Q: What does r2SCAN ΔSCF give for a pair made of cadmium replacing gallium and a vacant phosphorus site in GaP (charge 0, atom: Ga with 3 P at 2.36 to 2.37 Å and 1 Cd at 3.12 Å, 2.3 Å from the defect) (remark: such values missed their lab check, which had only other elements; one k-point can split like atoms by about 0.3 eV)?
A: The initial-state contribution to the Ga 2p core-level shift relative to the perfect crystal is 0.27 eV.

Q: What does r2SCAN on r2SCAN+rVV10 geometries give for a surface O atom (bonded to Si, and to Si of the adsorbate; 0.3 Å below the adsorbate-free surface's top heavy atom) beside the adsorbed product of the step O-SiMe2Cl* + O3 → O-SiMeCl(OOOMe)* (earlier: SiMe2Cl2 binds at O-H and loses Cl as HCl) on α-cristobalite SiO2 (101) with silanol number α_OH = 4.9 nm⁻² (single silanols) (coverage 0.61 per nm²) (remark: the product may have lower forms)?
A: The O Bader charge (ground state) is -1.63 e and the final-state Bader charge of O, including the core-hole charge is -0.91 e.

Task: estimate the rev-vdW-DF2 result for the decomposition CH3OH* → CH3* + OH* on θ-CuAl2(101) with Al/Cu termination (remark: this method missed its lab check).
Answer: forward barrier E_a,fwd, referenced to the adsorbed reactant 1.11 eV and E_TS − E(gas-phase reactant) 0.38 eV

Q: What does r2SCAN meta-GGA give for a pair made of germanium replacing yttrium and a native oxygen interstitial in cubic Y2O3 (Ia-3) (charge +2, C1 symmetry, atom: the defect's O, with 1 O, 1 Ge and 2 Y as neighbours)?
A: The single-atom spring constant k_max along the stiffest direction with all other atoms clamped is 25.3 eV/Å², the self-force constant along the middle principal axis with the rest of the lattice frozen is 12.9 eV/Å² and the on-site force constant along the softest direction (all other atoms fixed) is 3.43 eV/Å².